{"compound": "P4S3", "space_group": "R3m", "method": "hybrid DFT (HSE06)", "calculated direct gap E_g^dir [eV]": 3.67}
{"compound": "FO2V", "space_group": "P1", "method": "hybrid DFT (HSE06)", "calculated direct gap E_g^dir [eV]": 3.16}